Calculated properties

With a mean-field microkinetic model on rev-vdW-DF2 (worse than guessing on published processes), we obtain for thermal ALD of Rh on Rh(111) from Rh(C2H4)2(acac), then Si2H6 (doses: 10 Pa for 2 s then 100 Pa for 10 s, with 5 s purges, acac: acetylacetonate) (remark: this model missed its lab check; the model has no sink for the precursor's carbon, so any that stays limits growth; saturation is unsure, as dense layers rebuild the surface; no growth of Rh, with solid Si favoured; that may be false, as this functional puts deposition too far uphill; not yet steady) a net Rh deposition per ALD cycle at 400 °C of 0.00 atoms/nm².